- CaAgCdSi2 [I-4m2]: HSE bulk modulus B_0 70 GPa
- SrYCuS3 [Cmcm]: HSE calculated energy gap 2.28 eV